Q: What does vdW-DF2 give for Mg2GaBiO6 (R3)?
A: The lowest q = 0 optical phonon frequency ν_opt (minus sign if imaginary) is 159.2 cm-1.